Simulation summary

N$_2$H$_4$* dissociation to NH$_2$NH* + H* on I/Mo(321) with 6.3 I atoms/nm², 1.11 nm² surface supercell by harmonic transition-state theory on optB88-vdW//rev-vdW-DF2 (remark: the same calculation in rev-vdW-DF2 missed its lab check on clean surfaces' barriers; the barrier may be too high, as the path starts above the reactants' lowest state; any barrier to entering the layer is left out) => log10 of the reaction probability per collision from the gas (300 °C, if the layer doesn't block it) 0.0
CH$_3$CH$_2$OH* → CH$_3$CHOH* + H* on Ru(0001) with 1.3 hfac ligands per nm² preadsorbed, 1.59 nm² cell, hfac: hexafluoroacetylacetonate by harmonic transition-state theory on rev-vdW-DF2 (remark: this method missed its lab check on clean surfaces' barriers; any barrier to entering the layer is left out) => log10 of the reaction probability per collision from the gas (300 °C, if the layer doesn't block it) -0.1
the reaction Rh(CH2CHCHCH2)(Cp)* → Rh(CH2CHCHCH)(Cp)* + H* on Rh(111) precovered with 10.2 O per nm², 1.57 nm² cell by harmonic transition-state theory on r2SCAN+rVV10//rev-vdW-DF2 (remark: the same calculation in rev-vdW-DF2 missed its lab check on clean surfaces' barriers; any barrier to entering the layer is left out; the slab's lower magnetic state isn't used; may be too fast, as any rise to the separated fragments isn't counted) => log10 of the reaction probability per collision from the gas (300 °C, if the layer doesn't block it) -0.1
HI* dissociation into H* and I* on PF$_3$-covered Ir(111) (PF$_3$ coverage 2.9 nm⁻²), 1.03 nm² surface supercell by harmonic transition-state theory on optB88-vdW//rev-vdW-DF2 (remark: the same calculation in rev-vdW-DF2 missed its lab check on clean surfaces' barriers; any barrier to entering the layer is left out; the saddle is mainly another motion than the bond's breaking) => log10 of the reaction probability per collision from the gas (300 °C, if the layer doesn't block it) 0.0